DFT results

1. InGaZnO4 (R3m) containing 1.4×10²¹ cm⁻³ of P_Zn defects (11.1% of Zn sites), crystal with Ga and Zn in separate layers, periodic array of neutral dopants, at the undoped r2SCAN lattice, site symmetry m, no spin-orbit coupling: LAK on r2SCAN geometries (remark: not checked against measurements; the host is distorted throughout the cell; another form is close in energy, and other methods may prefer it; the valence band edge is ill-defined) computed mean energy of the P p level in the gap above the valence band edge 1.24 eV, computed bottom of the P p level in the gap, above the valence band edge 1.11 eV, computed top of the in-gap P p band, measured from the valence band maximum 1.30 eV, electron occupancy of the P p-derived defect level in the gap 100 %, P localization of the in-gap P-p level 30 %